an O vacancy near the interface of SiO2 on the polar faces of 4H-SiC (model 3) (3.8 Å into the amorphous SiO2 from interface 1, the Si face, (0001), of 4H-SiC against SiO2, at a site bonded to 2 Si) was studied in HISS (remark: one site in one model; shallow levels aren't counted; includes a wider rearrangement of the stack; its rebonding leaves an atom further out short of a bond), where its most stable defect charge state at the valence-band edge of 4H-SiC equals 2 e and its stable charge state at the CBM of 4H-SiC equals 0.00 e.